Computed values

Ni5Ga4Al (space group P4/mmm), (110) surface, 4.1 Å film | r²SCAN | density of states within about 0.2 eV of the Fermi level 0.650 states/eV per atom
LaPd2Ga (space group P6_3/mmc) | PBEsol | density of states within about 0.2 eV of the Fermi level 0.515 states/eV per atom | shear modulus (Hill average) 34.33 GPa | Young's modulus (Hill average) 92.16 GPa | elastic constant C11 165.9 GPa | elastic constant C12 90.78 GPa | elastic constant C13 66.52 GPa
IrIn (space group C2/m), (100)-oriented surface, d_slab = 12.0 Å | HSE06 | density of states within about 0.2 eV of the Fermi level 0.406 states/eV per atom
TiNb (space group P4/nmm), (100)-oriented surface, d_slab = 13.0 Å | PBEsol | density of states within about 0.2 eV of the Fermi level 1.543 states/eV per atom